DFT results

* a-O₀.₆₆₆₇Ti₀.₃₃₃₃, point defect C(O), avg. over sites: HSE (remark: this method failed its lab check; a learned potential made the glass) effective correlation energy U (charge +1) -0.33 eV
* amorphous Ta2O5, Ni on Ta's site, mean over sites: HSE (remark: this method failed its lab check; a learned potential made the glass; only 1 of 6 sites gave a value) effective correlation energy U (charge -2) 0.76 eV